formula & space group & system & method & remark & result \\
\hline
Ag7Al3 & Pmm2 & (110) surface, 7.1 Å film & HSE06 hybrid DFT & doubtful: it includes the strain energy of another functional's geometry & surface energy 0.7 J/m² \\
Ir8 Ni3 & C2/m & - & DFT (PBEsol) & - & volume 13 Å³ per atom \\
Pd2 Sc1 Ti1 & P4/mmm & (110) face, t_film = 6.7 Å & DFT (PBEsol) & - & density of states within about 0.2 eV of the Fermi level 0.924 states/eV per atom \\
Cd2 S3 Zn1 & Pmn21 & - & PET-OMat-S (machine-learned potential) & - & volume 24 Å³ per atom \\
Ga1 Mn1 Pd5 & P4/mmm & point defect Ni_Pd (12-fold site), 1 out of 20 & MACE-MPA-0 (machine-learned potential) & - & substitution energy 0.4 eV \\
Rb2NiCl5 & I4mm & (100) surface, 17.6 Å film & DFT (PBEsol) & - & net moment 0.1 μB per atom \\
Cu3 Sb1 Te4 & I-42m & - & PET-OMat-S (machine-learned potential) & without LO-TO splitting & top optical phonon 172 cm⁻¹ \\
CaMg5Pt6 & Cmmm & - & HSE06 hybrid DFT & doubtful: it includes the strain energy of another functional's geometry & energy of formation -0.9 eV per atom \\
As3 Ga8 P5 & P1 & neutral point defect V_Ga (site 1 of 8), 32-site supercell, all Δμ = 0 relative to the elemental phases & HSE06 hybrid DFT & doubtful: it includes the strain energy of another functional's geometry & defect formation energy 5.3 eV \\
Hf1 S3 Se1 Sn1 & Imm2 & point defect P_S (site 1 of 3), 1 out of 12 & PET-OMat-S (machine-learned potential) & - & substitution energy 2.4 eV \\
antiperovskite Ca3GeN & - & point defect Si_Ge, 1 out of 8 & SevenNet-0 (machine-learned potential) & - & substitution energy 0.3 eV \\
Al4 Ga2 La1 & Cmmm & (100) face, t_film = 4.2 Å & DFT-LDA & doubtful & density of states within about 0.2 eV of the Fermi level 0.436 states/eV per atom \\